First-principles data

tetragonal Rb<sub>5</sub>AuI<sub>4</sub> in I4/mmm, (001) biaxial strain, ε = +1.5% | optPBE-vdW | volume: 51.1 Å³/atom